DFT results

ZrCuSi2 (P4/nmm), spin-orbit: if heavy / phonons alone in r2SCAN, at 300 K / ρ_ph(300 K) from r2SCAN with any SOC correction: 22.78 uOhm cm / electron λ_mfp (300 K, r2SCAN, any SOC correction applied): 7.8 nm
B2 RuZr, spin-orbit: if heavy / phonons alone in r2SCAN, at 300 K / ρ_ph(300 K) from r2SCAN with any SOC correction: 6.18 uOhm cm / electron λ_mfp (300 K, r2SCAN, any SOC correction applied): 35.4 nm
MgLi8 (R-3, no. 148), spin-orbit: if heavy / phonons alone in r2SCAN, at 300 K / ρ_ph(300 K) from r2SCAN with any SOC correction: 16.47 uOhm cm / electron λ_mfp (300 K, r2SCAN, any SOC correction applied): 7.6 nm
SnMg3Y4 (Im-3m, no. 229), spin-orbit: if heavy / the Boltzmann equation for a metal (on r2SCAN's electron-phonon coupling, with PBEsol's spin-orbit correction) / ρ_ph(300 K) from r2SCAN with any SOC correction: 30.01 uOhm cm / phonon-limited resistivity at 300 K along the most conductive direction (r2SCAN, with any spin-orbit correction): 30.01 uOhm cm / r2SCAN electrical resistivity anisotropy ratio (max/min, including any SOC correction): 1.00 / electron λ_mfp (300 K, r2SCAN, any SOC correction applied): 6.0 nm / r2SCAN Drude scattering time τ of electrons at 300 K, including any SOC correction: 13.4 fs / line resistivity at 8 nm linewidth and 300 K (square cross-section, r2SCAN with any spin-orbit coupling correction): 50.1 uOhm cm